* C14 HfAl2 (P6_3/mmc, no. 194), valence-band holes: HSE06 + spin-orbit coupling largest ratio of power factor to scattering time at 300 K 14 ×10¹⁰ W/(m K² s), largest ratio of power factor to scattering time at 600 K 18 ×10¹⁰ W/(m K² s), largest ratio of power factor to scattering time at 900 K 12 ×10¹⁰ W/(m K² s)
* Cu2WO4 (P-1, no. 2): r²SCAN + spin-orbit coupling (remark: The undoped crystal's own electrons and holes change the coefficient by 10 μV/K or more up to 10¹⁹ per cm³ at 900 K, and the second set's often at heavier doping and lower temperature too. Those values, of which some even have their sign reversed, hang on the gap, and on giving electrons and holes the same relaxation time. r2SCAN usually makes a gap too narrow. HSE06 gives these bands a gap of 2.29 eV; The holes are so heavy that they may hop rather than move in bands, which the calculation assumes) intrinsic S at T = 600 K (DOS scattering model) -725 uV/K, intrinsic S at T = 900 K (DOS scattering model) -536 uV/K
* LiSr3NbO6 (R-3c, no. 167), n-type carriers: r²SCAN + spin-orbit coupling largest ratio of power factor to scattering time at 300 K 20 ×10¹⁰ W/(m K² s), largest ratio of power factor to scattering time at 600 K 31 ×10¹⁰ W/(m K² s), largest ratio of power factor to scattering time at 900 K 33 ×10¹⁰ W/(m K² s)
* Ca4Bi6O13 (Amm2, no. 38): r2SCAN frequency ω of the strongest infrared-active mode 354 cm-1, absolute infrared intensity of the most intense band 2274 km/mol, total IR intensity 19544 km/mol, ωLO,max 715 cm-1
* NaBeAs (P63/mmc), electrons: HSE06 + spin-orbit coupling S at carrier concentration 1e+18 cm⁻³ and T = 900 K -744 uV/K, S at carrier concentration 1e+19 cm⁻³ and T = 900 K -546 uV/K, S at carrier concentration 1e+20 cm⁻³ and T = 900 K -350 uV/K, S at carrier concentration 1e+21 cm⁻³ and T = 900 K -167 uV/K
* calcite-type gallium borate (R-3c, no. 167), n-type carriers: r²SCAN + spin-orbit coupling largest ratio of power factor to scattering time at 300 K 3.8 ×10¹⁰ W/(m K² s), largest ratio of power factor to scattering time at 600 K 11 ×10¹⁰ W/(m K² s), largest ratio of power factor to scattering time at 900 K 19 ×10¹⁰ W/(m K² s)
* Zr2Pt2GaBi (I-42d): r2SCAN (remark: signs depend on the cell's orientation) e14 component of the piezoelectric stress tensor -0.08 C/m2, e36 component of the piezoelectric stress tensor -0.01 C/m2
* YbMg2 (P6_3/mmc, no. 194): r2SCAN a-axis resistivity at 300 K 13 μΩ·cm, c-axis resistivity at 300 K 13 μΩ·cm
* RhIn3 (P4_2/mnm, no. 136): r2SCAN (remark: without LO-TO splitting) ω_max(Γ) 233 cm-1
* Ag3VS4 (P-43m): r²SCAN+rVV10 and r²SCAN (remark: signs depend on the cell's orientation) e14 component of the piezoelectric stress tensor -0.06 C/m2
* CuZn2AlS4 (I-42m), at 600 K: r2SCAN median MFP of heat-carrying phonons 120 nm, median phonon group velocity (heat-carrying modes) 3.0 km/s, median relaxation time τ of the heat carriers 34 ps
* RbNd2CuS4 (Cmcm, no. 63), at 300 kelvin: r2SCAN cubic anharmonicity of the forces at classical thermal amplitudes as a percentage of the harmonic term 21, four-phonon percentage of the total scattering rate of heat-carrying phonons 14, percentage contribution of tunneling to thermal conductivity 7